Compound  Symmetry  Theory  Result
CuNi₃S₈  R-3  DFT (r2SCAN)  Cu 3d PDOS at EF (states/eV/Cu atom) 0.40; Ni 3d PDOS at EF (states/eV/Ni atom) 0.11; S 3p PDOS at EF (states/eV/S atom) 0.16
Zr₄Zn₂In₅  P2/m  DFT (r2SCAN)  number of electrons in occupied 4d states per Zr atom 3.3; centroid of the occupied Zr 4d PDOS (EF = 0) -1.69 eV; number of electrons in occupied 3d states per Zn atom 9.9; centroid of the occupied Zn 3d PDOS (EF = 0) -7.40 eV; number of electrons in occupied 5s states per In atom 1.1; centroid of the occupied In 5s PDOS (EF = 0) -6.00 eV